[HSE06] GeAs2Te4 (R-3m), two-dimensional structure, 1-layer: electron affinity χ = 4.13 eV
[HSE12] Y5Ir2 (P-1), substitutional ruthenium impurity at the iridium site, on 1 of 8 sublattice sites: density of states within about 0.4 eV of the Fermi energy = 0.670 states/eV per atom
[HSE06] MgLaZnIn(110) slab (F-43m), 10.2 Å thick film: work function = 3.75 eV
[HSE06] Cs2MgI4 (I4/mmm): formation enthalpy = -1.55 eV/atom
[TPSS] Ta2WMoO11 (R3m), sheet, 1 layer (remark: doubtful): valence band maximum below the vacuum level = 8.94 eV
[SCAN] NaAg2TlSe2 (P-3m1) (remark: doubtful: it includes the strain energy of another functional's geometry): formation enthalpy = -0.46 eV/atom
[r²SCAN] InGa6Sb7 (P1), neutral Sb interstitial, 28-atom cell, from the pure elements (remark: doubtful): E_form = 3.58 eV
[r²SCAN] Rh8Cu(110) slab (I4/mmm), 5.6 Å thick film: work function = 4.96 eV
[HSE06] Nb5Ru6Pt (C2/m): density of states within about 0.4 eV of the Fermi energy = 0.436 states/eV per atom
[HSE06] HfZr2N(010) slab (Immm), 4.4 Å thick film: calculated bandgap energy = 0.00 eV
[optPBE-vdW] YScCu2O4(11-20) slab (P-3m1), 6.7 Å thick film: valence band maximum below the vacuum level = 4.42 eV
[r²SCAN] Fr4Zn2Cd2SbAs3 (Imm2): highest Gamma-point phonon wavenumber of the calculated cell = 230.6 cm-1, mixing energy relative to Fr2ZnCdAs2 and Fr2ZnCdSb2 in the P-6m2 structure = 24.16 meV atom⁻¹
[PBEsol] Fe7InN2 (Fm-3m): formation enthalpy = -0.10 eV/atom
[PBEsol] Ni2HfGe2 (P4/nmm): lowest optical-branch frequency at the BZ center (negative for an imaginary mode) = 64.62 cm-1
[HSE06+D3] HfZrS2Se2 (Cm), two-dimensional structure, 3 layers thick (remark: doubtful): valence band maximum below the vacuum level = 6.37 eV
[TASK] Sr3AlO (Pm-3m), N substituting for O, 1 in 8: density of states within about 0.4 eV of the Fermi energy = 0.651 states/eV per atom
[HSE12] Nb4AlB(101) slab (P4/mcc), 5.8 Å thick film: density of states within about 0.2 eV of the Fermi energy = 0.525 states/eV per atom
[HSE06] CeNiB4 (I4/mmm), substitutional barium impurity at the cerium site (21-fold site), on 1 of 4 sublattice sites (remark: doubtful: it includes the strain energy of another functional's geometry): substitutional energy = 3.58 eV
[r²SCAN] YAu4Sn (P4/mmm), (101) surface, 13.5 Å film: γ_surf = 1.02 J/m^2
[r²SCAN] CrHfCN (P3m1), neutral carbon vacancy (site 2 of 3), 48-atom simulation cell, with respect to the elemental phases: E_form = 1.78 eV
[r²SCAN] ScAuAg (P4/nmm): cell length a = 3.548 Å, lattice parameter c = 8.818 Å, volumetric mass density = 10.47 g/cc, nearest-neighbor distance averaged over all atoms = 2.839 Å, shortest interatomic distance = 2.827 Å
[PET-OMat-S (machine-learned potential)] Mo8C3P (P422): volume = 12.4 Å³/atom
[HSE06] MgLa2PtO6 (P21/c), (010) surface, 11.3 Å film: nearest-neighbor distance averaged over all atoms = 2.063 Å, film thickness measured between the outermost atomic centers = 10.42 Å, shortest interatomic distance = 1.917 Å
[PBEsol] ZrMoO5 (C2/c): average electronic part of the relative permittivity = 3.949, directionally averaged long-wavelength refractive index = 1.987
[PBEsol] Hf6NO (P-31c): density of states within about 0.4 eV of the Fermi energy = 0.546 states/eV per atom, Voigt–Reuss–Hill shear modulus = 82.13 GPa, Hill-averaged Young's modulus = 210.4 GPa, elastic constant C11 = 258.6 GPa, elastic constant C12 = 114.3 GPa, elastic constant C13 = 105.2 GPa
[LDA] CaRuB (P4/nmm) (remark: doubtful: it includes the strain energy of another functional's geometry): formation enthalpy = -0.30 eV/atom
[HSEsol] CoRhAs2(010) slab (P2_1/m), 3.5 Å thick film (remark: doubtful): calculated lowest direct band-gap energy E_dir = 0.276 eV
[PBEsol] Y4S3O4 (Amm2), N substituting for O (site 2 of 3), 1 in 12: calculated maximum gap around the Fermi energy = 1.970 eV, calculated HOMO-LUMO energy gap ΔEHL = 0.000 eV
[HISS] PtAg2Cu4 (R3m), (11-20) surface, 6.8 Å film (remark: doubtful: it includes the strain energy of another functional's geometry): γ_surf = 1.28 J/m^2
[PBEsol] Sc4InBiO (P2_1/m), neutral scandium vacancy (site 2 of 3), simulation box of 28 atoms (remark: doubtful: it relaxed to a cell whose proportions differ from the given one's by over 8%): density of states within about 0.4 eV of the Fermi energy = 0.731 states/eV per atom
[HSE06] Ta2AuAl (P4/mmm): calculated bandgap energy = 0.00 eV
[r²SCAN] Pd3NiSe4 (P4_2/m), substitutional antimony impurity at the palladium site (site 1 of 2), on 1 of 12 sublattice sites: cell length a = 6.796 Å, lattice parameter c = 6.901 Å, average nearest-neighbor distance at the 4-coordinate dopant site = 2.737 Å, atomic volume change ΔΩ/Ω0 = 2.687 %